Calculated properties

Within LAK, V_O in TiN(001)/m-ZrO2(010)/TiN(001) with 5.5×10¹⁴ cm⁻² extra O (within the monoclinic ZrO2 layer, d = 4.4 Å from the electrode's outermost plane, interface 1, 4 Zr neighbours, 9.2×10¹³ cm^-2) (remark: one site in one model; only metastable here; not checked against measurements) is found to have an E_form (EF = electrode Fermi level, μ referenced to molecular O2) of 6.14 eV, an E_scav of this O onto an interior N site of the electrode, that N pushed towards or into the interface (negative = favourable) of 5.45 eV, an energy change on transferring O from this site to a pre-existing N vacancy in the gate metal (negative if favorable) of 1.41 eV and a ΔE_seg of O from this site to the nearer interface (negative = favourable) of 4.28 eV. Within r²SCAN, an O vacancy in an m-HfO2(010) stack contacted on both sides by TiN(001) electrodes (within the monoclinic HfO2 layer, d = 9.5 Å from the electrode's outermost plane, interface 1, 4 Hf neighbours, 9.4×10¹³ cm^-2) (remark: one site in one model; not checked against measurements) is found to have an E_form (EF = electrode Fermi level, μ referenced to molecular O2) of 6.76 eV, an E_scav of this O onto an interior N site of the electrode, that N pushed towards or into the interface (negative = favourable) of 6.85 eV, an energy change on transferring O from this site to a pre-existing N vacancy in the gate metal (negative if favorable) of 2.19 eV and a ΔE_seg of O from this site to the nearer interface (negative = favourable) of 0.64 eV. Within HSE, Al on Si's site in a stack of amorphous SiO2 between Ru(0001) electrodes with 1.1 more O per nm² (within the amorphous SiO2 layer, d = 10.3 Å from the electrode's outermost plane, interface 1, 4 O neighbours, 10.5×10¹³ cm^-2) (remark: one site in one model; a lone defect's would differ; includes a false magnetism of the electrode; far spins add noise; a hybrid's energy for a metal is a doubtful reference; not checked against measurements) is found to have a formation energy at the electrode's Fermi level (against fcc Al and Si) of 1.33 eV. Within HSE, interstitial H in a Ti3AlC(001)/a-HfO2/Ti3AlC(001) stack (interface #1, 0.9 Å from the electrode's outermost atomic layer, 7.2×10¹³/cm²) (remark: one site in one model; run without spin; not checked against measurements) is found to have an E_form (EF = electrode Fermi level, μ referenced to molecular H2) of -0.32 eV.